Calculated properties

The (001) surface of BaRh4Sn6 in I-42m (14.4 Å film) was studied in DFT-HSE06, where its theoretical electronic band gap equals 0.00 eV.